First-principles data

ωB97M-V/C-PCM//B3LYP-D4 predicts that Si–N bond scission by aqueous HF/H₃PO₄ in the SiN_x model cluster Si(OH)₃-NH₂ (associative route in 1 M pre-associated etchant with 3 extra explicit solvent waters) (remark: this method missed its lab check) has a Gibbs energy of the reactant complex relative to the separated reactants (25 °C) of -9.6 kJ/mol, a Gibbs energy of the first transition state relative to the separated reactants (Si-F forms and H transfer, 25 °C) of 6.2 kJ/mol, a Gibbs energy of the intermediate relative to the separated reactants (adduct, 25 °C) of -41.4 kJ/mol, a Gibbs energy of the second transition state relative to the separated reactants (Si-N breaks, 25 °C) of -20.4 kJ/mol and a Gibbs energy of the product complex relative to the separated reactants (25 °C) of -78.3 kJ/mol.
ωB97M-V/SMD//B3LYP-D4 gives the aqueous oxidation of the Si-Si bond of SiH2(OH)-SiH2BH3⁻ (a cluster model of boron-doped silicon) by HO2⁻ (stepwise oxidative pathway, 1 M etchant, 3 added explicit waters) (remark: this method missed its lab check; continuum solvation is poor at so high a charge) a Gibbs energy of the reactant complex relative to the separated reactants (25 °C) of 6.5 kJ/mol, a Gibbs energy of the first transition state relative to the separated reactants (Si-O forms, 25 °C) of 33.3 kJ/mol, a Gibbs energy of the intermediate relative to the separated reactants (adduct, 25 °C) of 18.7 kJ/mol, a Gibbs energy of the second transition state relative to the separated reactants (Si-O forms, Si-Si breaks, O-O breaks and H transfer, 25 °C) of 53.9 kJ/mol and a Gibbs energy of the product complex relative to the separated reactants (25 °C) of -527.5 kJ/mol.
ωB97M-V/C-PCM//B3LYP-D4 predicts that the aqueous cleavage of the Si-N bond of SiH(OH)2-NHSiH3 (a cluster model of silicon nitride) by HF2⁻ (3 further explicit waters, etchant at 1 mol/L, associative path) (remark: this method missed its lab check) has a Gibbs energy of the reactant complex relative to the separated reactants (25 °C) of 16.6 kJ/mol, a Gibbs energy of the first transition state relative to the separated reactants (Si-F forms, 25 °C) of 52.1 kJ/mol, a Gibbs energy of the first intermediate relative to the separated reactants (adduct, 25 °C) of 28.3 kJ/mol, a Gibbs energy of the second transition state relative to the separated reactants (2 H transfers, 25 °C) of 60.3 kJ/mol, a Gibbs energy of the second intermediate relative to the separated reactants (adduct, 25 °C) of 3.0 kJ/mol and a Gibbs energy of the product complex relative to the separated reactants (25 °C) of -22.9 kJ/mol.
r2SCAN-D4/SMD//B3LYP-D4 predicts that the aqueous cleavage of the Si-N bond of Si(NH2)2(OH)-NHSiH3 (a cluster model of silicon nitride) by water (helped by H2SO4) (3 further explicit waters, etchant at 1 mol/L, its parts already together, associative path) (remark: this method missed its lab check) has a Gibbs energy of the reactant complex relative to the separated reactants (25 °C) of -32.2 kJ/mol, a Gibbs energy of the first transition state relative to the separated reactants (Si-O forms, 25 °C) of -22.1 kJ/mol, a Gibbs energy of the first intermediate relative to the separated reactants (adduct, 25 °C) of -59.3 kJ/mol, a Gibbs energy of the second intermediate relative to the separated reactants (adduct, 25 °C) of -86.4 kJ/mol, a Gibbs energy of the third transition state relative to the separated reactants (H transfer, 25 °C) of -70.7 kJ/mol and a Gibbs energy of the third intermediate relative to the separated reactants (adduct, 25 °C) of -73.3 kJ/mol.
ωB97M-V/SMD//B3LYP-D4 gives the aqueous cleavage of the Ga-N bond of Ga(OH)2(H2O)-NHGa(OH)2(H2O) (a cluster model of GaN) by oxalic acid (3 additional explicit water molecules, 1 M etchant, pathway in which the metal first binds the incoming group) (remark: this method missed its lab check; includes the metal's uptake of water; the metal may hold too few waters; forms with a further bridge, which can be much lower, were left out) a Gibbs energy of the reactant complex relative to the separated reactants (25 °C) of -5.9 kJ/mol, a Gibbs energy of the first intermediate relative to the separated reactants (with the bond whole and a new group other than water on the metal, 25 °C) of -25.5 kJ/mol, a Gibbs energy of the second transition state relative to the separated reactants (Ga-O forms, 25 °C) of -14.9 kJ/mol, a Gibbs energy of the second intermediate relative to the separated reactants (with the bond whole and a new group other than water on the metal, 25 °C) of -63.2 kJ/mol and a Gibbs energy of the product complex relative to the separated reactants (25 °C) of -91.3 kJ/mol.
ωB97M-V/C-PCM//B3LYP-D4 gives the oxidative attack of H₂O₂ on the Si–Sn bond of the Si(OH)₃–SnH₃ cluster model of SiGeSn in water (stepwise oxidative pathway, 1 M etchant, 3 added explicit waters) (remark: this method missed its lab check) a Gibbs energy of the reactant complex relative to the separated reactants (25 °C) of 19.1 kJ/mol, a Gibbs energy of the first intermediate relative to the separated reactants (adduct, 25 °C) of 56.3 kJ/mol, a Gibbs energy of the second transition state relative to the separated reactants (Si-Sn breaks and H transfer, 25 °C) of 70.8 kJ/mol, a Gibbs energy of the second intermediate relative to the separated reactants (with the bond broken and a new group on the center, 25 °C) of 42.8 kJ/mol, a Gibbs energy of the third transition state relative to the separated reactants (Sn-O forms, O-O breaks and H transfer, 25 °C) of 78.7 kJ/mol and a Gibbs energy of the product complex relative to the separated reactants (25 °C) of -448.7 kJ/mol.
ωB97M-V/SMD//B3LYP-D4 gives the Ge–H oxidation reaction between the germanium model cluster GeH(GeH₃)₂-H and HOCl in water (one-step oxidation pathway at c_etchant = 1 M, model with 3 additional explicit H₂O) (remark: this method missed its lab check) a Gibbs energy of the reactant complex relative to the separated reactants (25 °C) of 27.7 kJ/mol, a Gibbs energy of the transition state relative to the separated reactants (Ge-O forms, H-O forms, Ge-H breaks and O-Cl breaks, 25 °C) of 125.8 kJ/mol and a Gibbs energy of the product complex relative to the separated reactants (25 °C) of -304.1 kJ/mol.
PBE0-D3(BJ)/SMD//B3LYP-D4 gives In-As bond breaking by OH⁻(aq) in InAs modeled as an InCl₂(H₂O)-AsH₂ cluster (extra explicit H2O: 3, etchant: 1 mol/L, reaction type: hydrolysis) (remark: this method missed its lab check; includes the metal's uptake of water; the metal may hold too few waters) a Gibbs energy of the reactant complex relative to the separated reactants (25 °C) of -41.1 kJ/mol, a Gibbs energy of the first transition state relative to the separated reactants (3 H transfers, 25 °C) of 69.9 kJ/mol, a Gibbs energy of the intermediate relative to the separated reactants (with the bond whole and no new group other than water on the metal, 25 °C) of 19.5 kJ/mol, a Gibbs energy of the second transition state relative to the separated reactants (In-As breaks, 25 °C) of 23.0 kJ/mol and a Gibbs energy of the product complex relative to the separated reactants (25 °C) of 19.6 kJ/mol.
r2SCAN-D4/SMD//B3LYP-D4 predicts that the aqueous cleavage of the Ge-O bond of Ge(OH)3-OSi(OH)3 (a cluster model of SiGe's oxide) by H2O2 (keeping its O-O bond) (associative attack at 1 molar etchant, with 3 more water molecules included explicitly) (remark: this method missed its lab check) has a Gibbs energy of the reactant complex relative to the separated reactants (25 °C) of 1.9 kJ/mol, a Gibbs energy of the first transition state relative to the separated reactants (Ge-O forms and H transfer, 25 °C) of 31.7 kJ/mol, a Gibbs energy of the first intermediate relative to the separated reactants (adduct, 25 °C) of 28.2 kJ/mol, a Gibbs energy of the second transition state relative to the separated reactants (H transfer, 25 °C) of 29.4 kJ/mol, a Gibbs energy of the second intermediate relative to the separated reactants (adduct, 25 °C) of 31.5 kJ/mol and a Gibbs energy of the third transition state relative to the separated reactants (Ge-O breaks, 25 °C) of 42.0 kJ/mol.
ωB97M-V/C-PCM//B3LYP-D4 predicts that Sn–O scission in SnO₂ by NH₂OH(aq) (attacking atom: O, cluster model: Sn(OH)₃-OSn(OH)₃) (3 additional explicit water molecules, 1 M etchant, pathway in which the metal first binds the incoming group) (remark: this method missed its lab check; includes the metal's uptake of water; the metal may hold too few waters; forms with a further bridge, which can be much lower, were left out) has a Gibbs energy of the reactant complex relative to the separated reactants (25 °C) of -100.4 kJ/mol, a Gibbs energy of the first transition state relative to the separated reactants (Sn-O forms, 25 °C) of -61.3 kJ/mol, a Gibbs energy of the first intermediate relative to the separated reactants (with the bond whole and a new group other than water on the metal, 25 °C) of -69.4 kJ/mol, a Gibbs energy of the second transition state relative to the separated reactants (2 H transfers, 25 °C) of -66.9 kJ/mol, a Gibbs energy of the second intermediate relative to the separated reactants (with the bond whole and a new group other than water on the metal, 25 °C) of -111.9 kJ/mol and a Gibbs energy of the third transition state relative to the separated reactants (2 H transfers, 25 °C) of -46.2 kJ/mol.
ωB97M-V/SMD//B3LYP-D4 gives Sc-N bond breaking by HF₂⁻(aq) in ScN modeled as a Sc(OH)₂(H₂O)-NHSc(OH)₂(H₂O) cluster (3 additional explicit water molecules, 1 M etchant, pathway in which the metal first binds the incoming group) (remark: this method missed its lab check; includes the metal's uptake of water; the metal may hold too few waters; forms with a further bridge, which can be much lower, were left out) a Gibbs energy of the reactant complex relative to the separated reactants (25 °C) of -75.8 kJ/mol, a Gibbs energy of the first transition state relative to the separated reactants (Sc-F forms, 25 °C) of -55.3 kJ/mol, a Gibbs energy of the first intermediate relative to the separated reactants (with the bond whole and a new group other than water on the metal, 25 °C) of -108.5 kJ/mol, a Gibbs energy of the second transition state relative to the separated reactants (Sc-F forms, 25 °C) of -62.2 kJ/mol, a Gibbs energy of the second intermediate relative to the separated reactants (with the bond whole and a new group other than water on the metal, 25 °C) of -128.6 kJ/mol and a Gibbs energy of the third transition state relative to the separated reactants (Sc-N breaks and H transfer, 25 °C) of -76.8 kJ/mol.
ωB97M-V/C-PCM//B3LYP-D4 gives the aqueous cleavage of the Si-O bond of Si(OH)3-OAs(OH)2 (a cluster model of arsenic-doped oxide) by HF with H3O⁺ (associative route in 1 M pre-associated etchant with 3 extra explicit solvent waters) (remark: this method missed its lab check) a Gibbs energy of the reactant complex relative to the separated reactants (25 °C) of 12.7 kJ/mol, a Gibbs energy of the first transition state relative to the separated reactants (Si-F forms and H transfer, 25 °C) of 52.2 kJ/mol, a Gibbs energy of the first intermediate relative to the separated reactants (adduct, 25 °C) of 10.3 kJ/mol, a Gibbs energy of the second transition state relative to the separated reactants (2 H transfers, 25 °C) of 50.4 kJ/mol, a Gibbs energy of the second intermediate relative to the separated reactants (adduct, 25 °C) of 38.3 kJ/mol and a Gibbs energy of the third intermediate relative to the separated reactants (adduct, 25 °C) of 25.0 kJ/mol.
PBE0-D3(BJ)/SMD//B3LYP-D4 gives Si-Ge bond breaking by OH⁻(aq) in SiGe modeled as a Si(GeH₃)F₂-GeH₃ cluster (associative attack at 1 molar etchant, with 3 more water molecules included explicitly) (remark: this method missed its lab check) a Gibbs energy of the reactant complex relative to the separated reactants (25 °C) of 43.9 kJ/mol, a Gibbs energy of the first intermediate relative to the separated reactants (adduct, 25 °C) of -44.5 kJ/mol, a Gibbs energy of the second transition state relative to the separated reactants (Si-Ge breaks, 25 °C) of -19.8 kJ/mol, a Gibbs energy of the second intermediate relative to the separated reactants (with the bond broken and a new group on the center, 25 °C) of -36.0 kJ/mol, a Gibbs energy of the third transition state relative to the separated reactants (H transfer, 25 °C) of -34.9 kJ/mol and a Gibbs energy of the product complex relative to the separated reactants (25 °C) of -125.8 kJ/mol.
DLPNO-CCSD(T)/CBS//B3LYP-D4 plus ωB97M-V/SMD solvation gives Si–C bond cleavage in the SiC or SiCO cluster model Si(OH)₃-CH₂SiH₃ by HF in aqueous solution (no further explicit waters, etchant at 1 mol/L, associative path) (remark: this method missed its lab check) a Gibbs energy of the reactant complex relative to the separated reactants (25 °C) of 6.8 kJ/mol, a Gibbs energy of the first transition state relative to the separated reactants (Si-F forms and H transfer, 25 °C) of 109.1 kJ/mol, a Gibbs energy of the intermediate relative to the separated reactants (adduct, 25 °C) of 56.8 kJ/mol, a Gibbs energy of the second transition state relative to the separated reactants (Si-C breaks and H transfer, 25 °C) of 166.0 kJ/mol and a Gibbs energy of the product complex relative to the separated reactants (25 °C) of -101.7 kJ/mol.
r2SCAN-D4/SMD//B3LYP-D4 predicts that water-induced Si–Cl bond scission in the SiH(SiH₃)₂–Cl cluster model of post-halogen-etch Si in aqueous media (3 additional explicit water molecules, pure water, associative mechanism) (remark: this method missed its lab check) has a Gibbs energy of the reactant complex relative to the separated reactants (25 °C) of 22.3 kJ/mol, a Gibbs energy of the intermediate relative to the separated reactants (adduct, 25 °C) of 18.5 kJ/mol, a Gibbs energy of the second transition state relative to the separated reactants (Si-Cl breaks and H transfer, 25 °C) of 17.4 kJ/mol and a Gibbs energy of the product complex relative to the separated reactants (25 °C) of -1.0 kJ/mol.
ωB97M-V/C-PCM//B3LYP-D4 gives the reaction of the F⁻ anion with the silicon nitride model compound SiF₃-N(SiH₃)₂ to break the Si–N bond under aqueous conditions (associative attack at 1 molar etchant, with 3 more water molecules included explicitly) (remark: this method missed its lab check) a Gibbs energy of the reactant complex relative to the separated reactants (25 °C) of 45.3 kJ/mol, a Gibbs energy of the first intermediate relative to the separated reactants (adduct, 25 °C) of -31.4 kJ/mol, a Gibbs energy of the second transition state relative to the separated reactants (Si-O forms, 25 °C) of -16.0 kJ/mol, a Gibbs energy of the second intermediate relative to the separated reactants (adduct, 25 °C) of -22.6 kJ/mol, a Gibbs energy of the third transition state relative to the separated reactants (3 H transfers, 25 °C) of 28.8 kJ/mol and a Gibbs energy of the third intermediate relative to the separated reactants (adduct, 25 °C) of -40.0 kJ/mol.
ωB97M-V/SMD//B3LYP-D4 predicts that the aqueous cleavage of the Si-O bond of Si(OH)-O at a bridgehead of the cage Si(OSiH2O)3SiH (a cluster model of SiO2) by H3PO4 (associative attack at 1 molar etchant, with 3 more water molecules included explicitly) (remark: this method missed its lab check) has a Gibbs energy of the reactant complex relative to the separated reactants (25 °C) of 19.7 kJ/mol, a Gibbs energy of the first transition state relative to the separated reactants (Si-O forms, 25 °C) of 60.1 kJ/mol, a Gibbs energy of the intermediate relative to the separated reactants (adduct, 25 °C) of 53.2 kJ/mol, a Gibbs energy of the second transition state relative to the separated reactants (Si-O breaks and H transfer, 25 °C) of 72.6 kJ/mol and a Gibbs energy of the product complex relative to the separated reactants (25 °C) of 22.1 kJ/mol.
LC-ωPBE-D3(BJ)/SMD//B3LYP-D4 gives the aqueous cleavage of the Si-O bond of Si(OSiH3)2(OH)-OSiH3 (a cluster model of SiO2) by F⁻ (3 further explicit waters, etchant at 1 mol/L, associative path) (remark: this method missed its lab check) a Gibbs energy of the reactant complex relative to the separated reactants (25 °C) of 24.6 kJ/mol, a Gibbs energy of the first transition state relative to the separated reactants (Si-F forms, 25 °C) of 44.1 kJ/mol, a Gibbs energy of the intermediate relative to the separated reactants (adduct, 25 °C) of 33.2 kJ/mol, a Gibbs energy of the second transition state relative to the separated reactants (Si-O breaks, 25 °C) of 84.8 kJ/mol and a Gibbs energy of the product complex relative to the separated reactants (25 °C) of 37.1 kJ/mol.
PBE0-D3(BJ)/SMD//B3LYP-D4 gives the aqueous cleavage of the Si-N bond of Si(OH)3-NH2 (a cluster model of silicon nitride) by H3PO4 with H3O⁺ (3 further explicit waters, etchant at 1 mol/L, its parts already together, associative path) (remark: this method missed its lab check) a Gibbs energy of the reactant complex relative to the separated reactants (25 °C) of -27.0 kJ/mol, a Gibbs energy of the first transition state relative to the separated reactants (Si-O forms, 25 °C) of -14.4 kJ/mol, a Gibbs energy of the intermediate relative to the separated reactants (adduct, 25 °C) of -44.3 kJ/mol, a Gibbs energy of the second transition state relative to the separated reactants (Si-N breaks and H transfer, 25 °C) of -20.2 kJ/mol and a Gibbs energy of the product complex relative to the separated reactants (25 °C) of -97.0 kJ/mol.
ωB97M-V/SMD//B3LYP-D4 gives the aqueous cleavage of the Si-O bond of Si(CH(CH3)2)(OH)2-OSiH3 (a cluster model of a low-k film or a silane's monolayer) by F⁻ (associative attack at 1 molar etchant, with 3 more water molecules included explicitly) (remark: this method missed its lab check) a Gibbs energy of the reactant complex relative to the separated reactants (25 °C) of 20.8 kJ/mol, a Gibbs energy of the first transition state relative to the separated reactants (Si-F forms, 25 °C) of 51.5 kJ/mol, a Gibbs energy of the intermediate relative to the separated reactants (adduct, 25 °C) of 48.4 kJ/mol, a Gibbs energy of the second transition state relative to the separated reactants (Si-O breaks, 25 °C) of 70.5 kJ/mol and a Gibbs energy of the product complex relative to the separated reactants (25 °C) of 37.8 kJ/mol.
ωB97M-V/SMD//B3LYP-D4 predicts that the aqueous cleavage of the Si-O bond of Si(OH)3-OSi(OH)3 (a cluster model of SiO2) by F⁻ (4 further explicit waters, etchant at 1 mol/L, associative path) (remark: this method missed its lab check) has a Gibbs energy of the reactant complex relative to the separated reactants (25 °C) of -9.6 kJ/mol, a Gibbs energy of the first transition state relative to the separated reactants (Si-F forms, 25 °C) of 18.3 kJ/mol, a Gibbs energy of the intermediate relative to the separated reactants (adduct, 25 °C) of 2.9 kJ/mol, a Gibbs energy of the second transition state relative to the separated reactants (Si-O breaks, 25 °C) of 45.9 kJ/mol and a Gibbs energy of the product complex relative to the separated reactants (25 °C) of 18.4 kJ/mol.
LC-ωPBE-D3(BJ)/SMD//B3LYP-D4 predicts that the cleavage of the W–O bond by H₂O₂ (O–O bond retained) in water for the WO₂(OH)-OWO₂OH cluster model of WO₃ (3 additional explicit water molecules, 1 M etchant, pathway in which the metal first binds the incoming group) (remark: this method missed its lab check; includes the metal's uptake of water; the metal may hold too few waters; forms with a further bridge, which can be much lower, were left out) has a Gibbs energy of the reactant complex relative to the separated reactants (25 °C) of -31.5 kJ/mol, a Gibbs energy of the first transition state relative to the separated reactants (W-O forms, 25 °C) of -3.5 kJ/mol, a Gibbs energy of the first intermediate relative to the separated reactants (with the bond whole and a new group other than water on the metal, 25 °C) of -22.5 kJ/mol, a Gibbs energy of the second transition state relative to the separated reactants (H transfer, 25 °C) of 16.0 kJ/mol, a Gibbs energy of the second intermediate relative to the separated reactants (with the bond whole and a new group other than water on the metal, 25 °C) of 8.2 kJ/mol and a Gibbs energy of the third transition state relative to the separated reactants (W-O breaks, 25 °C) of 31.7 kJ/mol.
ωB97M-V/C-PCM//B3LYP-D4 predicts that the aqueous cleavage of the Sn-O bond of Sn(OH)3-OSn(OH)3 (a cluster model of SnO2) by oxalic acid (3 further explicit waters, etchant at 1 mol/L, a path on which the metal first binds the new group) (remark: this method missed its lab check; includes the metal's uptake of water; the metal may hold too few waters; forms with a further bridge, which can be much lower, were left out) has a Gibbs energy of the reactant complex relative to the separated reactants (25 °C) of -36.8 kJ/mol, a Gibbs energy of the first transition state relative to the separated reactants (Sn-O forms and H transfer, 25 °C) of -30.7 kJ/mol, a Gibbs energy of the first intermediate relative to the separated reactants (with the bond whole and a new group other than water on the metal, 25 °C) of -84.1 kJ/mol, a Gibbs energy of the second transition state relative to the separated reactants (H transfer, 25 °C) of -66.5 kJ/mol, a Gibbs energy of the second intermediate relative to the separated reactants (with the bond whole and a new group other than water on the metal, 25 °C) of -58.4 kJ/mol and a Gibbs energy of the third transition state relative to the separated reactants (Sn-O forms, 25 °C) of -55.2 kJ/mol.
r2SCAN-D4/SMD//B3LYP-D4 predicts that the wet-etch step in which H₃PO₄ in water breaks the Ge-O bond of the GeO₂ cluster model GeCl(OH)₂-OGeH₃ (associative attack at 1 molar etchant, with 3 more water molecules included explicitly) (remark: this method missed its lab check) has a Gibbs energy of the reactant complex relative to the separated reactants (25 °C) of 5.0 kJ/mol, a Gibbs energy of the first transition state relative to the separated reactants (Ge-O forms, 25 °C) of 18.0 kJ/mol, a Gibbs energy of the first intermediate relative to the separated reactants (adduct, 25 °C) of -0.9 kJ/mol, a Gibbs energy of the second transition state relative to the separated reactants (H transfer, 25 °C) of 10.4 kJ/mol, a Gibbs energy of the second intermediate relative to the separated reactants (adduct, 25 °C) of 13.5 kJ/mol and a Gibbs energy of the product complex relative to the separated reactants (25 °C) of 28.8 kJ/mol.